DFT results

1. Co solute at the bcc W Σ7 (321)[-111] STGB, 1.06 solute atoms per nm²: PBEsol (remark: the same calculation in r2SCAN missed its lab check) impurity segregation energy at its preferred segregation site, relative to its preferred site in bulk tungsten (negative if bound) -1.36 eV